When a shorted capacitor of wurtzite Al0.67Sc0.33N (0001) on Pt(111) and under Au(111) (8 cation planes thick, ordered alloy with zigzag chains of the rarer cation, fcc Pt and fcc Au strained to fit the film, abrupt single-domain model, polarized toward the top interface) is calculated with RPBE on r2SCAN+rVV10 geometries (remark: not checked against measurements), the out-of-plane electric field in the film (negative if it opposes the polarization) is -1.7 MV/cm. We ran r2SCAN on r2SCAN+rVV10 geometries on the adsorbed product of the step O-AlEt2* + O3 → O-AlEt(CH2CH2-OOOH)* (earlier: AlEt3 monomer binds at O-H and loses Et as C2H6) on hydroxylated α-Al2O3(0001) (15.3 bridging OH/nm²) (coverage 0.73 per nm²) (remark: the product may have lower forms) and found that its shift of the vacuum level by the adsorbate (relative to the adsorbate-free surface) is 0.76 eV.